DFT results

We ran r2SCAN, intrinsic part, bands filled at 300 K on rhombohedral Hf3N [R-3c] and found that its spin Hall conductivity in r2SCAN is -223 ħ/e S/cm and its spin Hall conductivity in r2SCAN with the spin along its own flow is 31 ħ/e S/cm.
We ran r2SCAN, intrinsic part, bands filled at 300 K on rhombohedral InGeTe [R-3m] and found that its spin Hall conductivity in r2SCAN is 28 ħ/e S/cm and its spin Hall conductivity in r2SCAN with the spin along its own flow is 38 ħ/e S/cm.